Computed values

When Ba2Zn2SiGe (No. 187) is calculated with PBEsol+D3, the density of states N(E) averaged over approximately EF ± 0.2 eV is 0.338 states/eV per atom. We ran MS-PBEl on Mo2TiSi3 (No. 38) (+1.5% uniaxial strain along [010]) and found that its density of states N(E) averaged over approximately EF ± 0.2 eV is 0.151 states/eV per atom, its E(ε) − E(0) is 2.992 meV atom⁻¹ and its σ (uniaxial, tension positive) is 4.620 GPa. We ran r²SCAN+SOC on Ti3Si2 (No. 127) and found that its density of states N(E) averaged over approximately EF ± 0.2 eV is 0.762 states/eV per atom. When Sr2BeSb2 (No. 36) is calculated with rMS-RPBEl, the density of states N(E) averaged over approximately EF ± 0.2 eV is 0.080 states/eV per atom. When HfGe2 (Cmcm) (+2% uniaxial strain along [001], other dimensions held) is calculated with HSE03+SOC, the density of states N(E) averaged over approximately EF ± 0.2 eV is 0.273 states/eV per atom. We ran r2SCAN meta-GGA on Ti3Ag (Pm-3n) (-3% biaxial strain in the (001) plane) and found that its density of states N(E) averaged over approximately EF ± 0.2 eV is 1.105 states/eV per atom, its E(ε) − E(0) is 25.60 meV atom⁻¹ and its average in-plane stress (tensile positive) is -8.612 GPa. When FeSi-type manganese silicide is calculated with PBEsol+SOC, the density of states N(E) averaged over approximately EF ± 0.2 eV is 0.688 states/eV per atom, the maximum local spin moment is 1.044 Bohr magnetons and the maximum absolute site-resolved orbital moment m_orb is 0.033 Bohr magnetons. Experimentally, MnSi (P213) has an ordered moment of 0.4 μB (B20, for Mn, approximate, helical ordered state). We ran r²SCAN+rVV10 on Cu5ZnSe (P4/mmm) and found that its density of states N(E) averaged over approximately EF ± 0.2 eV is 0.327 states/eV per atom. We ran HISS+SOC on Ba2Zn3Si (No. 187) and found that its density of states N(E) averaged over approximately EF ± 0.2 eV is 0.435 states/eV per atom. When La2AgCu (No. 38) is calculated with SG4, the density of states N(E) averaged over approximately EF ± 0.2 eV is 0.927 states/eV per atom and the average vF is 2.607 10⁵ m/s. When WRh2Ni (I4/mmm) is calculated with OFR2, the density of states N(E) averaged over approximately EF ± 0.2 eV is 0.921 states/eV per atom and the average vF is 3.181 10⁵ m/s. When tricopper germanide (No. 139) is calculated with DFT (PBEsol), the density of states N(E) averaged over approximately EF ± 0.2 eV is 0.261 states/eV per atom, the average vF is 8.470 10⁵ m/s, the Drude plasma energy ħω_p averaged over directions is 7.025 eV, the ħω_p,ab is 7.479 eV, the c-axis Drude plasma frequency is 6.013 eV and the mean ρ0 × λ over crystal directions is 9.615 10⁻¹⁶ Ω m².